{"formula": "amorphous indium-gallium oxide (1:5 In:Ga)", "case": "O atom (neighbours Ga at 1.89 Å (which has 4 O), Ga at 1.90 Å (4 O), Ga at 2.02 Å (4 O); 1.98 Å from the defect) at an O vacancy (charge 0; the missing O was bonded to 3 Ga; nearest metals Ga at 1.5 Å, Ga at 1.7 Å, Ga at 1.9 Å, Ga at 3.6 Å and Ga at 3.6 Å)", "xc": "r2SCAN with half a core hole", "remark": "such values missed their lab check; a learned potential made the glass", "shift of the onset of the O K-edge absorption (relative to the same atom without the defect) [eV]": -0.19, "shift of the centroid of the O K-edge absorption (relative to the same atom without the defect) [eV]": 0.18}
{"formula": "(10-16)[1-210] symmetric tilt grain boundary in hcp Ti", "xc": "r²SCAN", "remark": "not checked against measurements", "work of cleaving the perfect crystal on the boundary's planes [J/m²]": 4.27}
{"formula": "amorphous indium gallium zinc oxide (In:Ga:Zn = 2:1:2 in atomic ratio) with interstitial hydrogen", "case": "average over samples", "xc": "HSE06 (relaxed in HSE06) + transition-state theory with r2SCAN prefactors", "remark": "a learned potential made the glass; the activation energy is too high, to judge by measurements", "log10 of the defect's diffusivity in cm²/s (charge +1, at 100 °C)": -17.9}
{"formula": "an antiparallel bilayer of CdCl2 on ZrSe2 sliding from AbC AcB to AbC BaC stacking", "case": "sites lettered from the bottom, anions in capitals, strained to a common lattice", "xc": "LDA", "remark": "not checked against measurements; the LDA lacks long-range dispersion", "interlayer binding energy (in AbC AcB stacking) [meV/Å²]": 9.10}
{"formula": "clean Ge(001) 2×1", "case": "reaction PCl3(g) → PCl2* + Cl* (dissociative adsorption; the two halves go to facing atoms of two dimer rows) at whichever two nearby dimer atoms give the lowest path (bare Ge and bare Ge), in-plane supercell area 2.56 nm²", "xc": "r2SCAN+rVV10", "remark": "not checked against measurements", "adsorption energy before reaction (negative if bound) [eV]": -0.94, "reaction energy (from the separated reactants to the product) [eV]": -2.00, "reaction energy (from the separated reactants to the product, at the best site found) [eV]": -2.07}
{"formula": "β-Si3N4(0001) with 6.0 NH2 and 6.0 NH per nm²", "case": "reaction N-H* + Ta(NtBu)(NMe2)3 → N-Ta(NtBu)(NMe2)2* + HNMe2 (first ligand exchange), 1.50 nm² cell", "xc": "r2SCAN+rVV10", "zero-point correction to the activation barrier (from the adsorbed state) [eV]": -0.12, "zero-point correction to the transition-state energy (relative to the separated reactants) [eV]": -0.11, "zero-point correction to the adsorption energy before reaction [eV]": 0.01, "zero-point correction to the reaction energy (from the separated reactants to the separated products) [eV]": 0.03}
{"formula": "dissociative electron attachment to gas-phase PtCl2(CO)2 producing PtCl2(CO)⁻ and CO", "xc": "CCSD(T)//ωB97X-D3(BJ)", "remark": "not checked against measurements", "thermochemical threshold energy at 0 K [eV]": -1.41}
{"formula": "amorphous indium-gallium oxide (2:1 In:Ga)", "case": "In atom (bonded to 5 O; 2.86 Å from the defect) at an O vacancy holding two H (charge +2; as one H on metal and a hydroxyl; the missing O was bonded to 2 In and 2 Ga; nearest metals Ga at 1.9 Å, In at 2.2 Å, In at 2.3 Å, Ga at 3.3 Å and Ga at 3.5 Å)", "xc": "LAK on r2SCAN geometries", "remark": "such values missed their lab check, which had only other elements; a learned potential made the glass", "quadrupole coupling C_Q of ¹¹⁵In [MHz]": -158}
{"formula": "AlOs", "sg": "Pm-3m, No. 221", "case": "suspended (110)-oriented film, 2.33 nm in thickness,, 11-layer slab at 300 K, current in the [001] direction", "xc": "r²SCAN", "remark": "not checked against measurements", "ballistic conductance per width [G₀/nm]": 34.8, "ballistic conductance per cross-sectional area [×10¹⁵ S/m²]": 1.16, "ratio to the bulk's ballistic conductance per area": 0.920, "ratio to the bulk's conductivity (at the same constant relaxation time)": 0.750}
{"formula": "LaCl3(10-10) facet", "case": "ligand transfer Cl* + Sn(acac)2 → acac* + SnCl(acac), which hands acac to a top La atom (originally bonded to 8 Cl), 1.96 nm² slab cell", "xc": "transition-state theory on r2SCAN+rVV10", "remark": "this method missed its lab check on barriers; the products lie above the transition state", "log10 of the rate constant of crossing the barrier in s⁻¹ (from an intermediate, 150 °C)": 9.0, "log10 of the rate constant of crossing the barrier in s⁻¹ (from an intermediate, 250 °C)": 9.6, "log10 of the rate constant of crossing the barrier in s⁻¹ (from an intermediate, 350 °C)": 10.1}
{"formula": "amorphous indium-zinc oxide (1:3 In:Zn)", "case": "Zn atom (bonded to 3 O and 1 H; to 3 O without the defect; 1.66 Å from the defect) at an O vacancy with one H 3.0 Å away (charge -1; as H on metal; the missing O was bonded to 1 In and 3 Zn; the metals nearest to the vacant site are Zn at 1.4 Å, Zn at 1.5 Å, In at 2.1 Å, Zn at 2.5 Å and Zn at 3.2 Å)", "xc": "r²SCAN", "remark": "not checked against measurements; a learned potential made the glass; it may ionize in a larger cell; metals trap two of the electrons, and in HSE06 such forms are almost never as stable as charge +1; without the cell's charged background, about 0.2 eV higher per unit of positive charge; with the core hole its sign may differ", "initial-state Zn 1s binding-energy shift (relative to its element's mean in the defect-free film) [eV]": 0.41, "initial-state Zn 1s binding-energy shift (relative to the same atom without the defect) [eV]": -0.51}
{"formula": "silicon (100)-(2×1) surface with one OH group and one hydrogen atom per dimer and the groups lined up on one side of the row", "case": "band of the Si-O stretch of OH bonded to Si (mixed with the motion of the slab's own bonds; 4 modes per cell), 1.2 nm² per periodic cell", "xc": "r2SCAN+rVV10", "remark": "not checked against measurements", "infrared intensity (per cell, field normal to the surface) [km/mol]": 260}
{"formula": "CH3 on silicon-terminated CoSi2(111) with a pre-existing 1,4-diisopropyl-1,4-diazabutadiene (iPr-DAD) coverage of 0.7 per nm²", "case": "1.49 nm² cell, iPr-dad: 1,4-diisopropyl-1,4-diazabutadiene", "xc": "rev-vdW-DF2", "remark": "this method missed its lab check on clean surfaces; the clean surface's cell may differ in width", "change in adsorption energy from the clean surface (positive if weaker) [eV]": -0.01}
{"formula": "bare AlN(10-10)", "case": "Hf atom (in C9H17HfN2; bonded to 2 N and 5 C, and to 2 N of the surface) of reacted HfCp(NMe2)3 (split into C9H17HfN2 (on Al and N) and C2H6N (on Al)), coverage 0.59 per nm²", "xc": "r2SCAN ΔSCF on r2SCAN+rVV10 geometries", "remark": "its lab check passed, but had no case like this; its calibration, in a metal, may not carry over; other products may be lower; less sure, as electrons probably drifted into a level that the hole pulls down; less sure for a transition metal in a compound", "core-level Hf 4f7/2 binding energy (from the vacuum level of the adsorbate-free surface, calibrated to one measured line) [eV]": 21.64}
{"formula": "Rh_i in amorphous Ge2As3Se5", "case": "energetically preferred site of each cell, arithmetic mean over cells", "xc": "PBEsol on r2SCAN geometries", "remark": "not checked against measurements; a learned potential made the glass; the guest binds to a flaw of the glass in some cells; inside a band", "transition level above valence band (+3/+1) [eV]": -0.13}
{"formula": "amorphous Ga-Zn oxide (Ga:Zn = 1:5)", "case": "O atom (bonded to 4 Zn; to 5 Zn without the defect; 2.85 Å from the defect) at an O vacancy with one H 2.6 Å away (charge -1; as H on metal; the missing O was bonded to 1 Ga and 2 Zn; the metals nearest to the vacant site are Zn at 1.4 Å, Zn at 1.5 Å, Zn at 1.8 Å, Ga at 2.5 Å and Zn at 2.9 Å)", "xc": "HSE06 on r2SCAN geometries", "remark": "such values missed their lab check; a learned potential made the glass; it may ionize in a larger cell; metals trap two of the electrons, and in HSE06 such forms are almost never as stable as charge +1; the sign means little, as η is near 1", "quadrupole coupling C_Q of ¹⁷O [MHz]": 2.28}
{"formula": "decomposition of adsorbed COH to adsorbed OH and adsorbed atomic carbon on the Rh(100) surface", "xc": "harmonic transition-state theory on r2SCAN+rVV10//rev-vdW-DF2", "remark": "the same calculation in rev-vdW-DF2 missed its lab check on barriers", "log10 of the forward rate constant in s⁻¹ (200 °C)": 0.3, "log10 of the forward rate constant in s⁻¹ (300 °C)": 2.4, "log10 of the forward rate constant in s⁻¹ (400 °C)": 3.9, "log10 of the backward rate constant in s⁻¹ (300 °C, per site at unit coverages)": -2.1}
{"formula": "clean W(110) dosed with 14.2 F atoms per nm²", "case": "one impact of a neutral 25 eV Ar atom, incident along the normal, aimed at a point 0.1 Å from the middle of the widest gap between the top atoms, on a line that passes 1.92 Å from F 1.6 Å above the top and 1.74 Å from F 1.2 Å above the top, slab at 0 K, depths below the host's highest atom, negative above it", "xc": "r2SCAN molecular dynamics", "remark": "one trajectory, not a mean", "depth of the projectile (at 1.2 fs) [Å]": -4.20, "depth of the projectile (at 7.1 fs) [Å]": -3.55, "depth of the projectile (at 13 fs) [Å]": -2.91, "depth of the projectile (at 19 fs) [Å]": -2.28, "depth of the projectile (at 26.8 fs) [Å]": -1.57, "depth of the projectile (at 32.8 fs) [Å]": -1.22}
{"formula": "CH3CH(CH3)OH* dissociation to CH3CH(CH2)OH* and H* on the PhEt-covered Ru(0001) surface (1.3 PhEt/nm²)", "case": "1.59 nm² cell, PhEt: ethylbenzene", "xc": "r2SCAN+rVV10//rev-vdW-DF2", "remark": "the same calculation in rev-vdW-DF2 missed its lab check on clean surfaces' barriers", "activation barrier from the adsorbed reactant [eV]": 0.69}
{"formula": "the reaction Ti(NH3)CpCl* → Ti(NH3)(Cp)* + Cl* on N/Ti-terminated TiN(100)", "xc": "rev-vdW-DF2", "remark": "this method missed its lab check; the top lies below the separated reactants or products", "activation barrier from the adsorbed reactant [eV]": 0.73}
{"formula": "a W vacancy near the interface of amorphous HfO2 on monolayer WSe2", "case": "3.2 Å into the monolayer WSe2 from interface 1, at a site bonded to 6 Se, Fermi level at the VBM of monolayer WSe2, against bcc W", "xc": "r2SCAN+rVV10", "remark": "one site in one model; the defect moves or rebonds away from this site; not converged with the cell's size; not checked against measurements", "formation energy (charge +3) [eV]": 4.82}
{"formula": "aqueous cleavage of the Si-P bond of SiH2(OH)-PH2 (a cluster model of phosphorus-doped silicon) by F⁻ with NH4⁺", "case": "with 3 extra water molecules treated explicitly, 1 mol L⁻¹ preassembled etchant, via an associative pathway", "xc": "DLPNO-CCSD(T)/CBS//B3LYP-D4 plus ωB97M-V/SMD solvation", "remark": "this method missed its lab check", "Gibbs energy of the reactant complex relative to the separated reactants (25 °C) [kJ/mol]": 21.3, "Gibbs energy of the first transition state relative to the separated reactants (Si-F forms, 25 °C) [kJ/mol]": 42.7, "Gibbs energy of the first intermediate relative to the separated reactants (adduct, 25 °C) [kJ/mol]": 35.0, "Gibbs energy of the second transition state relative to the separated reactants (Si-P breaks, 25 °C) [kJ/mol]": 45.9, "Gibbs energy of the second intermediate relative to the separated reactants (with the bond broken and a new group on the center, 25 °C) [kJ/mol]": 25.8, "Gibbs energy of the product complex relative to the separated reactants (25 °C) [kJ/mol]": -50.9}
{"formula": "an adlayer of iPr-amd on Al/Cu-terminated θ-CuAl2(101)", "case": "1.88 nm² cell, iPr-amd: N,N'-diisopropylacetamidinate", "xc": "rev-vdW-DF2", "work function (0.5 per nm²) [eV]": 3.85, "mean Bader charge per adsorbate (0.5 per nm²) [e]": -0.95, "work function (1.1 per nm²) [eV]": 3.39, "mean Bader charge per adsorbate (1.1 per nm²) [e]": -0.98, "work function (1.6 per nm²) [eV]": 2.98, "mean Bader charge per adsorbate (1.6 per nm²) [e]": -1.00}
{"formula": "solid Gd(C12H22NO2)3 (C12H22NO2 has SMILES CCC(C=C([O-])C(C)(C)C)=NCCOC)", "case": "molecular crystal, space group P-1, 2 formula units per primitive cell, hypothetical packing copied from the Nd analogue", "xc": "rev-vdW-DF2", "remark": "this method missed its lab check on differences between like compounds; this functional's sublimation energies depend on the pseudopotentials", "sublimation enthalpy at 298 K [kJ/mol]": 183.7}